Within r2SCAN meta-GGA, SiC (carborundum) [P63mc] (4H polytype, in shear on (11-22) along [11-2-3], other stresses relaxed) is found to have a d_min(Si–C) at peak stress (neighbor pairs of the unstrained lattice) of 1.8 Å and a maximum Si–C bond length at peak stress (bonds as defined in the unstrained crystal) of 2.18 Å.